Relaxed structures from a DFT study of these cases:
- a Si vacancy with added H near the interface of SiO2 on the polar faces of 4H-SiC
- a Si vacancy near the interface of SiO2 on the polar faces of 4H-SiC

They can include metastable forms and reference structures, such as a clean host or a free molecule. Learned potentials proposed many of the starting structures, and made any amorphous part.

A periodic cell (C91H9O63Si119, charge -1), relaxed in r2SCAN:
282
Lattice="11.0972 0 0 -0.4268 11.089 0 -0.8096 0.6209 25.9901" pbc="T T T"
C 4.061 4.618 0.493
C 4.934 1.612 0.618
C 3.171 7.618 0.633
C 7.951 1.035 0.724
C 1.876 2.371 0.745
C 0.964 5.291 0.717
C 6.152 6.853 0.699
C 8.266 9.021 0.69
C 2.31 10.55 0.745
C 10.842 0.102 0.756
C 10 3.043 0.774
C 7.024 3.88 0.775
C 9.175 6.058 0.807
C 0.174 8.279 0.795
C 5.298 9.803 0.77
Si 3.623 2.88 1.209
Si 2.749 5.84 1.156
Si 6.585 2.163 1.338
Si 5.73 5.12 1.29
Si 7.846 7.314 1.343
Si 4.873 8.075 1.33
Si 1.888 8.809 1.334
Si 7.024 10.313 1.257
Si 4.027 11.031 1.345
Si 1.45 0.65 1.367
Si 0.595 3.568 1.37
Si 8.728 4.309 1.383
Si -0.234 6.575 1.425
Si 9.972 9.49 1.367
Si 9.623 1.356 1.481
C 3.606 2.884 3.146
C 2.735 5.831 3.115
C 1.452 0.658 3.249
C 6.577 2.141 3.227
C 5.713 5.101 3.189
C 7.861 7.31 3.227
C 4.864 8.063 3.213
C 1.888 8.796 3.224
C 7.018 10.303 3.181
C 4.019 11.025 3.228
C 9.585 1.378 3.319
C 0.602 3.598 3.251
C 8.72 4.347 3.256
C -0.237 6.561 3.28
C 9.983 9.511 3.25
Si 3.168 1.167 3.846
Si 5.291 3.375 3.833
Si 2.325 4.113 3.809
Si 7.422 5.585 3.849
Si 4.431 6.331 3.816
Si 1.48 7.061 3.843
Si 6.576 8.562 3.831
Si 6.153 0.418 3.852
Si 0.193 1.885 3.912
Si 8.281 2.622 3.882
Si 10.429 4.834 3.885
Si 9.566 7.794 3.883
Si 3.589 9.297 3.857
Si 0.601 10.017 3.873
Si 8.709 10.741 3.89
C 6.146 0.407 5.745
C 5.288 3.37 5.734
C 2.319 4.114 5.723
C 7.419 5.586 5.74
C 4.428 6.333 5.72
C 1.469 7.064 5.74
C 6.567 8.556 5.73
C 3.159 1.163 5.75
C 0.177 1.888 5.787
C 8.274 2.622 5.763
C 10.421 4.84 5.764
C 9.562 7.798 5.766
C 3.581 9.295 5.751
C 0.595 10.022 5.768
C 8.701 10.746 5.771
Si 1.455 0.66 6.403
Si 9.556 1.386 6.384
Si 6.56 2.128 6.372
Si 3.587 2.883 6.382
Si 0.616 3.62 6.381
Si 8.705 4.351 6.371
Si 5.704 5.101 6.355
Si 2.736 5.832 6.377
Si -0.24 6.57 6.373
Si 7.841 7.318 6.362
Si 4.858 8.058 6.365
Si 1.879 8.79 6.386
Si 9.985 9.523 6.4
Si 6.991 10.268 6.392
Si 4.01 11.018 6.385
C 8.703 4.349 8.247
C 5.694 5.103 8.235
C -0.244 6.575 8.249
C 7.833 7.324 8.236
C 1.445 0.663 8.293
C 9.55 1.383 8.255
C 6.55 2.121 8.252
C 3.581 2.878 8.28
C 0.614 3.622 8.26
C 2.723 5.831 8.272
C 4.851 8.057 8.256
C 1.868 8.792 8.274
C 9.977 9.527 8.285
C 6.984 10.273 8.281
C 4.001 11.015 8.278
Si 6.963 3.853 8.836
Si 9.132 6.105 8.837
Si 7.845 0.914 8.913
Si 4.85 1.646 8.938
Si 1.877 2.394 8.931
Si 10.01 3.096 8.859
Si 3.999 4.602 8.918
Si 1.017 5.341 8.924
Si 6.13 6.824 8.882
Si 3.145 7.557 8.905
Si 0.16 8.294 8.916
Si 8.262 9.038 8.913
Si 5.275 9.78 8.914
Si 2.298 10.516 8.92
Si -0.698 11.255 8.922
C 10.019 3.08 10.719
C 6.95 3.847 10.682
C 9.124 6.11 10.684
C 7.845 0.924 10.814
C 1.869 2.402 10.836
C 3.996 4.605 10.823
C 1.005 5.339 10.839
C 6.121 6.824 10.77
C 3.132 7.559 10.796
C 0.144 8.29 10.809
C 8.251 9.034 10.81
C 5.267 9.782 10.811
C 2.289 10.518 10.807
C -0.709 11.258 10.817
C 4.843 1.647 10.862
Si 8.699 4.342 11.115
Si 1.432 0.666 11.425
Si 6.57 2.164 11.449
Si 5.732 5.091 11.388
Si -0.307 6.56 11.441
Si 7.831 7.283 11.398
Si 4.848 8.056 11.427
Si 1.85 8.793 11.432
Si 9.961 9.53 11.44
Si 6.972 10.273 11.438
Si 9.548 1.411 11.48
Si 3.564 2.896 11.507
Si 0.566 3.614 11.478
Si 2.723 5.842 11.468
Si 3.986 10.995 11.485
C 8.717 4.304 12.836
C 1.432 0.668 13.279
C 5.78 5.076 13.259
C 7.886 7.177 13.271
C 4.665 8.007 13.278
C 1.815 8.798 13.304
C 9.952 9.539 13.319
C 7.001 10.492 13.273
C 6.578 2.197 13.362
C 0.532 3.618 13.435
C 2.74 5.854 13.373
C -0.346 6.541 13.357
C 3.976 10.986 13.403
C 9.551 1.431 13.467
C 3.545 2.917 13.465
H 7.09 7.808 13.688
Si 7.604 5.39 13.807
Si 8.321 2.855 13.899
Si 10.155 4.78 13.88
Si 4.537 6.294 13.934
Si 1.376 7.073 13.929
Si 9.49 7.812 13.933
Si 0.56 10.038 13.914
Si 6.103 0.468 13.985
Si 3.122 1.144 13.97
Si 0.193 1.864 14.021
Si 5.31 3.419 13.96
Si 3.503 9.233 14.041
Si 8.676 10.748 14.011
Si 2.217 4.191 14.065
C 8.673 4.377 15.161
H 1.242 7.153 15.38
O 4.814 6.167 15.55
O 9.243 7.937 15.533
O 6.02 0.581 15.586
O 2.939 1.015 15.597
O 5.502 3.635 15.58
O 3.309 8.961 15.645
O 0.632 10.208 15.556
O 8.616 10.489 15.625
O 0.425 1.651 15.677
O 2.004 4.474 15.685
H 8.641 4.421 16.245
Si 1.526 0.528 16.252
Si 8.414 9.053 16.419
Si 5.215 4.922 16.527
O 6.88 8.69 16.673
Si 6.272 0.937 17.136
H 10.418 1.729 17.069
Si 2.437 5.141 17.116
O 2.499 6.751 17.089
Si 3.177 8.243 17.123
O 7.493 2.001 17.273
O 3.917 4.576 17.423
O 6.332 5.252 17.639
O 4.933 1.667 17.715
O 4.659 8.168 17.692
O 9.195 9.037 17.847
O 1.268 11.486 17.842
O 10.034 1.511 17.93
O 6.215 10.686 17.901
O 2.147 9.08 18.055
Si 5.954 9.062 18.215
O 1.548 4.579 18.347
Si 8.667 2.221 18.366
O 8.889 3.829 18.517
O 9.148 6.509 18.718
Si 8.637 8.037 19.002
Si 1.608 10.314 18.953
O 7.04 8.166 19.108
Si 4.634 2.277 19.187
Si 5.965 5.106 19.255
O 3.055 2.611 19.358
O 5.498 3.585 19.528
Si 8.824 5.125 19.485
Si 1.937 3.713 19.677
H 4.962 6.07 19.691
O 5.085 9.546 19.664
O 8.215 1.535 19.765
O 0.237 10.061 19.766
O 7.336 5.277 20.099
O 2.717 10.649 20.087
O 5.127 1.158 20.229
O 0.582 3.005 20.219
O 9.29 8.51 20.398
Si 4.324 10.674 20.453
O 9.864 4.886 20.698
O 2.462 4.695 20.89
Si -0.872 9.722 20.881
Si 8.725 1.185 21.252
Si -0.463 3.606 21.314
O 9.303 10.997 21.28
O 9.591 2.471 21.75
O 1.069 6.726 21.788
O 4.726 10.549 22.049
O 7.425 0.959 22.214
Si 1.675 5.271 22.185
O -0.131 9.112 22.202
O 0.457 4.223 22.527
Si 0.215 7.664 22.794
Si 5.666 11.481 22.976
O 9.972 6.825 23.214
O 2.565 5.508 23.518
O 5.165 1.483 23.726
O 8.823 4.465 24.09
O 1.151 7.871 24.11
O 4.166 3.681 24.219
O 9.743 2.028 24.325
O 5.103 5.981 24.317
O 3.942 8.177 24.276
O 6.679 8.242 24.282
O 2.381 10.105 24.327
O 8.72 10.36 24.335
O 6.177 10.663 24.277
O -0.005 11.253 24.328
O 2.613 1.586 24.361
Si 9.587 5.881 24.459
Si 3.709 5.154 24.602
Si 4.095 2.167 24.701
Si 5.326 7.507 24.819
Si 2.449 8.554 24.777
Si 7.312 9.672 24.821
Si 1.496 11.316 24.889
Si 9.626 11.622 24.881
Si 8.774 3.125 25.033
O 7.406 2.159 25.314
O -0.105 5.641 25.282
O 8.545 6.76 25.351
H 0.98 3.001 25.64
H 6.245 4.49 25.671
H -0.656 8.854 25.69
H 4.461 10.433 25.667

A periodic cell (C91H9O63Si119, charge -3), relaxed in r2SCAN:
282
Lattice="11.0972 0 0 -0.4268 11.089 0 -0.8096 0.6209 25.9901" pbc="T T T"
C 4.061 4.617 0.493
C 4.936 1.611 0.617
C 3.171 7.617 0.634
C 7.952 1.035 0.724
C 1.877 2.369 0.744
C 0.965 5.289 0.717
C 6.152 6.851 0.698
C 8.266 9.021 0.689
C 2.311 10.549 0.745
C 10.843 0.101 0.756
C 10.002 3.042 0.773
C 7.025 3.879 0.774
C 9.175 6.057 0.805
C 0.175 8.278 0.793
C 5.299 9.801 0.769
Si 3.623 2.878 1.215
Si 2.749 5.839 1.163
Si 6.587 2.162 1.343
Si 5.731 5.118 1.295
Si 7.846 7.314 1.347
Si 4.873 8.074 1.336
Si 1.888 8.808 1.34
Si 7.024 10.312 1.264
Si 1.451 0.649 1.373
Si 0.596 3.567 1.376
Si 8.728 4.308 1.387
Si -0.234 6.574 1.429
Si 9.973 9.489 1.372
Si 4.028 11.029 1.351
Si 9.624 1.355 1.486
C 3.607 2.882 3.143
C 2.736 5.829 3.113
C 1.453 0.656 3.248
C 6.578 2.139 3.225
C 0.603 3.596 3.249
C 5.713 5.1 3.187
C 7.862 7.309 3.224
C 4.865 8.062 3.211
C 1.889 8.795 3.222
C 9.983 9.509 3.248
C 7.019 10.302 3.18
C 4.02 11.024 3.227
C 9.586 1.376 3.317
C 8.721 4.345 3.254
C -0.237 6.56 3.277
Si 5.292 3.374 3.841
Si 2.325 4.111 3.816
Si 4.432 6.329 3.825
Si 6.576 8.56 3.84
Si 6.154 0.417 3.861
Si 3.168 1.165 3.854
Si 0.193 1.883 3.919
Si 8.281 2.62 3.889
Si 10.43 4.832 3.891
Si 7.422 5.584 3.856
Si 1.481 7.06 3.85
Si 9.566 7.793 3.89
Si 3.589 9.296 3.866
Si 0.6 10.015 3.881
Si 8.709 10.739 3.898
C 6.146 0.404 5.744
C 3.159 1.161 5.749
C 5.289 3.368 5.732
C 2.32 4.112 5.719
C 7.419 5.585 5.737
C 4.429 6.332 5.717
C 1.47 7.062 5.736
C 6.567 8.554 5.729
C 3.582 9.293 5.75
C 0.177 1.886 5.786
C 8.274 2.619 5.759
C 10.422 4.839 5.76
C 9.562 7.796 5.763
C 0.594 10.02 5.765
C 8.7 10.743 5.771
Si 1.455 0.657 6.414
Si 9.555 1.383 6.396
Si 6.561 2.126 6.383
Si 3.587 2.881 6.392
Si 0.616 3.619 6.39
Si 8.705 4.349 6.379
Si 5.704 5.101 6.367
Si 2.736 5.831 6.387
Si -0.239 6.569 6.382
Si 7.841 7.317 6.377
Si 4.859 8.056 6.381
Si 1.879 8.789 6.398
Si 9.984 9.52 6.413
Si 6.991 10.265 6.408
Si 4.011 11.014 6.398
C 8.703 4.345 8.236
C 5.694 5.103 8.232
C -0.241 6.575 8.242
C 7.832 7.322 8.234
C 1.445 0.661 8.291
C 9.548 1.379 8.255
C 6.551 2.117 8.25
C 3.581 2.877 8.277
C 0.615 3.621 8.256
C 2.724 5.828 8.266
C 4.851 8.055 8.256
C 1.867 8.791 8.27
C 9.976 9.525 8.284
C 6.984 10.269 8.283
C 4.001 11.012 8.278
Si 6.963 3.853 8.842
Si 9.133 6.103 8.846
Si 7.843 0.908 8.931
Si 4.851 1.644 8.948
Si 1.877 2.392 8.941
Si 10.01 3.094 8.867
Si 4 4.603 8.928
Si 1.018 5.342 8.936
Si 6.131 6.826 8.911
Si 3.145 7.555 8.926
Si 0.16 8.291 8.929
Si 8.26 9.031 8.937
Si 5.275 9.773 8.94
Si 2.298 10.512 8.931
Si -0.7 11.252 8.934
C 10.022 3.076 10.714
C 6.951 3.848 10.675
C 9.126 6.107 10.668
C 7.843 0.92 10.822
C 1.87 2.399 10.835
C 3.997 4.605 10.817
C 1.007 5.338 10.836
C 6.121 6.827 10.773
C 3.134 7.559 10.787
C 0.141 8.288 10.808
C 8.247 9.036 10.815
C 5.269 9.781 10.817
C 2.287 10.515 10.806
C -0.71 11.257 10.816
C 4.844 1.648 10.855
Si 8.702 4.349 11.114
Si 1.432 0.66 11.432
Si 5.735 5.104 11.396
Si 1.853 8.781 11.444
Si 9.546 1.412 11.49
Si 6.573 2.17 11.452
Si 3.567 2.899 11.509
Si 0.567 3.616 11.484
Si 2.726 5.85 11.481
Si -0.317 6.555 11.454
Si 7.823 7.287 11.48
Si 4.852 8.052 11.52
Si 9.953 9.522 11.451
Si 6.972 10.273 11.468
Si 3.991 10.989 11.49
C 8.716 4.289 12.828
C 1.429 0.662 13.281
C 5.78 5.084 13.25
C 7.913 7.171 13.26
C 4.747 8.04 13.307
C 1.807 8.8 13.307
C 9.943 9.54 13.317
C 6.974 10.387 13.328
C 6.575 2.201 13.356
C 0.53 3.612 13.433
C 2.748 5.839 13.373
C -0.321 6.541 13.36
C 3.979 10.986 13.39
C 9.546 1.427 13.469
C 3.546 2.913 13.457
H 6.684 9.374 13.664
Si 7.615 5.462 13.762
Si 8.318 2.871 13.894
Si 5.315 3.437 13.938
Si 10.149 4.793 13.866
Si 4.564 6.373 13.898
Si 1.39 7.064 13.917
Si 9.44 7.79 13.909
Si 0.552 10.018 13.907
Si 6.116 0.471 13.956
Si 3.13 1.133 13.955
Si 0.185 1.862 14.012
Si 2.221 4.196 14.047
Si 3.549 9.171 13.993
Si 8.662 10.746 13.995
C 8.676 4.395 15.144
H 1.261 7.141 15.371
O 4.786 6.162 15.539
O 9.299 7.937 15.54
O 6.023 0.59 15.569
O 2.941 1.018 15.59
O 5.497 3.626 15.571
O 3.305 8.957 15.628
O 0.629 10.203 15.556
O 8.622 10.49 15.623
O 0.417 1.645 15.678
O 2.017 4.459 15.684
Si 1.529 0.523 16.228
H 8.656 4.444 16.23
Si 8.447 9.042 16.395
Si 5.214 4.927 16.491
O 6.916 8.692 16.706
H 10.409 1.687 17.042
Si 6.264 0.937 17.11
Si 2.458 5.142 17.094
O 2.515 6.75 17.111
Si 3.196 8.244 17.088
O 7.479 2.009 17.281
O 3.933 4.573 17.428
O 6.335 5.249 17.618
O 4.927 1.664 17.711
O 4.67 8.183 17.693
O 9.217 9.041 17.845
O 1.272 11.486 17.829
O 10.032 1.511 17.92
O 6.202 10.697 17.899
O 2.168 9.075 18.05
Si 5.982 9.061 18.191
Si 8.665 2.218 18.35
O 1.565 4.584 18.34
O 8.895 3.822 18.529
O 9.155 6.507 18.719
Si 1.627 10.314 18.925
Si 8.65 8.042 18.985
O 7.057 8.178 19.126
Si 4.639 2.28 19.176
Si 5.958 5.108 19.221
O 3.06 2.607 19.373
O 5.498 3.588 19.528
Si 8.813 5.126 19.477
Si 1.945 3.72 19.661
H 4.957 6.071 19.669
O 5.114 9.547 19.676
O 8.225 1.533 19.761
O 0.264 10.066 19.769
O 7.323 5.281 20.083
O 2.731 10.658 20.07
O 5.138 1.168 20.229
O 0.584 3.021 20.21
O 9.317 8.499 20.39
Si 4.338 10.679 20.435
O 9.843 4.887 20.708
O 2.465 4.694 20.891
Si -0.855 9.719 20.864
Si 8.736 1.179 21.239
Si -0.466 3.61 21.302
O 9.312 10.989 21.274
O 9.605 2.461 21.749
O 1.071 6.725 21.789
O 4.722 10.561 22.045
O 7.438 0.958 22.213
Si 1.675 5.267 22.18
O -0.125 9.115 22.201
O 0.453 4.224 22.522
Si 0.217 7.666 22.79
Si 5.671 11.485 22.965
O 9.973 6.827 23.215
O 2.562 5.502 23.519
O 5.176 1.489 23.727
O 8.826 4.463 24.089
O 1.152 7.869 24.109
O 4.166 3.68 24.221
O 9.746 2.029 24.327
O 5.099 5.982 24.314
O 3.94 8.176 24.276
O 6.676 8.243 24.282
O 2.378 10.102 24.328
O 8.72 10.361 24.335
O 6.179 10.664 24.269
O -0.003 11.256 24.328
O 2.62 1.58 24.358
Si 9.589 5.88 24.458
Si 3.706 5.152 24.604
Si 4.101 2.166 24.703
Si 5.324 7.507 24.822
Si 2.447 8.552 24.781
Si 7.311 9.675 24.822
Si 1.498 11.315 24.893
Si 9.627 11.622 24.884
Si 8.778 3.125 25.036
O 7.41 2.159 25.312
O -0.104 5.642 25.28
O 8.543 6.756 25.347
H 0.98 2.999 25.64
H 6.246 4.488 25.67
H -0.656 8.854 25.688
H 4.463 10.433 25.665

A periodic cell (C91H9O63Si119, charge -2, net moment 1 μB), relaxed in r2SCAN:
282
Lattice="11.0972 0 0 -0.4268 11.089 0 -0.8096 0.6209 25.9901" pbc="T T T"
C 4.062 4.618 0.493
C 4.936 1.612 0.618
C 3.171 7.617 0.633
C 7.952 1.035 0.724
C 1.877 2.37 0.745
C 0.965 5.29 0.717
C 6.152 6.852 0.698
C 8.267 9.021 0.689
C 2.311 10.55 0.746
C 10.843 0.101 0.756
C 10.002 3.043 0.774
C 7.025 3.88 0.774
C 9.176 6.057 0.806
C 0.175 8.279 0.794
C 5.299 9.802 0.769
Si 3.624 2.879 1.213
Si 2.749 5.84 1.16
Si 6.587 2.163 1.341
Si 5.731 5.119 1.292
Si 7.846 7.314 1.345
Si 4.874 8.075 1.333
Si 1.888 8.808 1.337
Si 7.025 10.312 1.261
Si 4.028 11.03 1.348
Si 1.451 0.65 1.37
Si 0.596 3.568 1.373
Si 8.728 4.308 1.385
Si -0.233 6.575 1.427
Si 9.973 9.49 1.369
Si 9.624 1.356 1.484
C 3.607 2.883 3.145
C 2.736 5.83 3.114
C 1.453 0.657 3.249
C 6.578 2.14 3.226
C 5.714 5.101 3.188
C 7.862 7.309 3.226
C 4.865 8.062 3.212
C 1.889 8.795 3.223
C 9.984 9.51 3.249
C 7.019 10.302 3.181
C 4.021 11.024 3.228
C 9.586 1.377 3.318
C 0.603 3.596 3.25
C 8.721 4.346 3.255
C -0.236 6.561 3.279
Si 5.292 3.374 3.837
Si 2.326 4.112 3.813
Si 4.432 6.33 3.821
Si 1.481 7.061 3.847
Si 6.577 8.561 3.835
Si 6.154 0.417 3.857
Si 3.169 1.166 3.85
Si 0.194 1.884 3.916
Si 8.282 2.621 3.886
Si 10.431 4.833 3.888
Si 7.423 5.585 3.852
Si 9.567 7.794 3.886
Si 3.59 9.296 3.861
Si 0.601 10.016 3.877
Si 8.71 10.74 3.894
C 6.147 0.405 5.745
C 5.289 3.368 5.732
C 2.32 4.112 5.721
C 7.42 5.585 5.738
C 4.429 6.332 5.718
C 1.47 7.063 5.738
C 6.568 8.555 5.729
C 3.16 1.161 5.75
C 0.178 1.887 5.787
C 8.275 2.62 5.761
C 10.422 4.84 5.762
C 9.563 7.797 5.764
C 3.582 9.294 5.75
C 0.596 10.021 5.767
C 8.701 10.744 5.771
Si 1.456 0.658 6.409
Si 9.556 1.384 6.391
Si 6.562 2.126 6.378
Si 3.588 2.881 6.387
Si 0.617 3.619 6.386
Si 8.705 4.35 6.374
Si 5.704 5.1 6.359
Si 2.737 5.831 6.383
Si -0.238 6.569 6.377
Si 7.841 7.318 6.368
Si 4.858 8.057 6.373
Si 1.88 8.789 6.392
Si 9.985 9.521 6.407
Si 6.991 10.267 6.4
Si 4.012 11.015 6.393
C 8.704 4.347 8.24
C 5.694 5.101 8.231
C -0.241 6.575 8.245
C 7.832 7.324 8.234
C 1.446 0.661 8.293
C 9.55 1.381 8.256
C 6.552 2.118 8.252
C 3.581 2.876 8.279
C 0.615 3.621 8.259
C 2.724 5.829 8.269
C 4.851 8.056 8.254
C 1.869 8.791 8.272
C 9.978 9.526 8.285
C 6.984 10.271 8.282
C 4.003 11.012 8.279
Si 6.962 3.852 8.837
Si 9.133 6.104 8.835
Si 7.845 0.91 8.925
Si 4.851 1.643 8.944
Si 1.878 2.393 8.937
Si 10.01 3.095 8.863
Si 3.999 4.602 8.923
Si 1.019 5.341 8.93
Si 6.127 6.823 8.891
Si 3.147 7.556 8.919
Si 0.162 8.293 8.922
Si 8.261 9.037 8.923
Si 5.276 9.774 8.933
Si 2.3 10.513 8.927
Si -0.698 11.253 8.928
C 10.02 3.08 10.718
C 6.951 3.846 10.677
C 9.125 6.108 10.671
C 7.845 0.919 10.822
C 1.87 2.4 10.836
C 3.996 4.604 10.82
C 1.006 5.339 10.838
C 6.117 6.82 10.762
C 3.139 7.558 10.791
C 0.145 8.29 10.809
C 8.249 9.037 10.812
C 5.273 9.778 10.818
C 2.291 10.515 10.807
C -0.708 11.257 10.817
C 4.845 1.646 10.858
Si 8.698 4.346 11.112
Si 1.436 0.661 11.428
Si 6.572 2.165 11.449
Si 5.733 5.094 11.39
Si -0.312 6.56 11.444
Si 7.816 7.286 11.402
Si 1.859 8.784 11.438
Si 9.961 9.526 11.445
Si 9.549 1.411 11.483
Si 3.566 2.896 11.508
Si 0.568 3.616 11.482
Si 2.726 5.848 11.478
Si 4.856 8.048 11.499
Si 6.974 10.278 11.464
Si 3.994 10.987 11.489
C 8.718 4.296 12.831
C 7.954 7.113 13.221
C 1.437 0.663 13.28
C 5.774 5.072 13.253
C 4.783 8.018 13.306
C 1.827 8.796 13.305
C 9.954 9.546 13.321
C 6.989 10.386 13.33
C 6.579 2.197 13.357
C 0.53 3.615 13.435
C 2.74 5.842 13.375
C -0.346 6.544 13.358
C 3.991 10.98 13.395
C 9.553 1.432 13.466
C 3.545 2.909 13.461
H 6.688 9.389 13.687
Si 7.588 5.398 13.797
Si 8.319 2.856 13.893
Si 5.31 3.421 13.947
Si 10.15 4.786 13.875
Si 4.557 6.35 13.909
Si 1.387 7.071 13.923
Si 9.47 7.824 13.931
Si 0.574 10.025 13.91
Si 6.124 0.471 13.966
Si 3.136 1.129 13.962
Si 0.194 1.862 14.016
Si 3.57 9.173 14.005
Si 8.672 10.761 14.004
Si 2.22 4.193 14.057
C 8.666 4.379 15.152
H 1.241 7.147 15.375
O 4.792 6.153 15.541
O 9.237 7.947 15.536
O 6.033 0.588 15.575
O 2.946 1.012 15.593
O 5.503 3.624 15.574
O 3.317 8.943 15.627
O 0.638 10.201 15.555
O 8.63 10.507 15.628
O 0.425 1.644 15.676
O 2.006 4.462 15.686
Si 1.533 0.522 16.238
H 8.632 4.424 16.236
Si 8.422 9.072 16.415
Si 5.209 4.918 16.506
O 6.891 8.718 16.694
Si 6.266 0.944 17.122
H 10.416 1.704 17.056
Si 2.447 5.138 17.104
O 2.509 6.746 17.1
Si 3.191 8.239 17.098
O 7.488 2.008 17.277
O 3.922 4.565 17.425
O 6.33 5.245 17.624
O 4.929 1.678 17.707
O 4.665 8.176 17.698
O 9.207 9.045 17.847
O 1.271 11.486 17.834
O 10.035 1.511 17.926
O 6.194 10.703 17.912
O 2.16 9.078 18.042
Si 5.963 9.069 18.209
O 1.555 4.581 18.344
Si 8.669 2.222 18.357
O 8.896 3.829 18.519
O 9.153 6.511 18.718
Si 1.62 10.31 18.934
Si 8.644 8.042 18.994
O 7.049 8.175 19.114
Si 4.634 2.281 19.179
Si 5.959 5.107 19.234
O 3.055 2.607 19.367
O 5.493 3.589 19.533
Si 8.818 5.128 19.479
Si 1.939 3.716 19.669
H 4.958 6.074 19.674
O 5.102 9.542 19.68
O 8.223 1.538 19.764
O 0.253 10.059 19.763
O 7.328 5.28 20.085
O 2.725 10.65 20.075
O 5.132 1.161 20.222
O 0.58 3.015 20.216
O 9.303 8.507 20.395
Si 4.33 10.677 20.445
O 9.85 4.888 20.704
O 2.462 4.695 20.89
Si -0.861 9.722 20.871
Si 8.732 1.183 21.246
Si -0.466 3.611 21.309
O 9.312 10.996 21.274
O 9.598 2.468 21.753
O 1.071 6.728 21.788
O 4.72 10.561 22.048
O 7.432 0.958 22.212
Si 1.675 5.271 22.182
O -0.127 9.115 22.201
O 0.454 4.227 22.525
Si 0.217 7.666 22.791
Si 5.669 11.485 22.971
O 9.973 6.827 23.214
O 2.564 5.507 23.518
O 5.174 1.489 23.728
O 8.826 4.464 24.09
O 1.152 7.871 24.109
O 4.165 3.681 24.22
O 9.747 2.029 24.328
O 5.101 5.982 24.316
O 3.941 8.177 24.276
O 6.678 8.242 24.282
O 2.381 10.104 24.328
O 8.72 10.361 24.335
O 6.178 10.664 24.272
O -0.003 11.254 24.328
O 2.618 1.583 24.36
Si 9.589 5.881 24.458
Si 3.707 5.154 24.603
Si 4.099 2.167 24.702
Si 5.326 7.507 24.821
Si 2.449 8.553 24.779
Si 7.312 9.674 24.821
Si 1.498 11.315 24.891
Si 9.627 11.623 24.883
Si 8.777 3.125 25.035
O 7.41 2.158 25.313
O -0.104 5.642 25.281
O 8.545 6.758 25.349
H 0.98 3 25.64
H 6.246 4.489 25.671
H -0.655 8.854 25.689
H 4.463 10.434 25.666
